{"compound": "zinc-blende ZnS(110), with one H2S for each top Zn, a third of them split into SH and H", "system": "surface S atom (bonded to H and 3 Zn; 2.2 Å below the surface's top heavy atom; one of 2 alike)", "method": "PBEsol ΔSCF on r2SCAN+rVV10 geometries", "remark": "its lab check passed, but had no case like this; the surface is metastable, as it has a lower form", "vacuum-referenced S 2p3/2 core-level binding energy calibrated against one experimental peak [eV]": 167.66, "S 2p3/2 CLS relative to the substrate component [eV]": 1.18}
{"compound": "amorphous indium gallium zinc oxide with an atomic ratio of In:Ga:Zn = 1:1:2", "system": "In atom (neighbours O at 2.10, 2.11, 2.13, 2.16 and 2.18 Å; nearest metal Zn at 3.04 Å; 4.44 Å from the defect) at an O vacancy (charge +1; the missing O was bonded to 2 In and 2 Zn; nearest metals Zn at 1.8 Å, In at 2.2 Å, In at 2.5 Å, Zn at 2.6 Å and Ga at 3.3 Å)", "method": "HSE06 on r2SCAN geometries", "remark": "not checked against measurements; a learned potential made the glass; this method's Ga and In couplings were 30 to 70% too small in two measured radicals; the isotropic part lacks core polarization; this form is never the stable one in HSE06", "¹¹⁵In isotropic hyperfine coupling constant [MHz]": 69.4, "¹¹⁵In hyperfine coupling tensor principal component (smallest in magnitude) [MHz]": 68.1, "principal value of A(¹¹⁵In) with the second-largest magnitude [MHz]": 68.4, "largest-magnitude principal value of the ¹¹⁵In hyperfine tensor [MHz]": 71.6}
{"compound": "amorphous In-Ga-Zn oxide (In:Ga:Zn = 4:1:1)", "system": "In atom (bonded to 4 O at 2.02 to 2.09 Å), defect-free, quenched sample 4", "method": "HSE06 on r2SCAN geometries", "remark": "such values missed their lab check, which had only other elements; a learned potential made the glass", "¹¹⁵In NQCC (C_Q) [MHz]": -158}
{"compound": "Si (001) (2×1 phase, H-capped elsewhere)", "system": "band of the bend of SiH bonded to two Si (mixed with the bend of H bonded to two Si; the lower in wavenumber of 2 such; one mode per cell) at the reacting site after the step Cl* + H* → HCl(g) (with both atoms from the first of two neighbouring top atoms that aren't dimerised (SiH-Cl and SiH-H); each site atom also has an outer H), lateral cell size 2.4 nm²", "method": "DFT-PBEsol", "remark": "the product may have lower forms", "harmonic vibrational wavenumber ν̃ [cm⁻¹]": 493}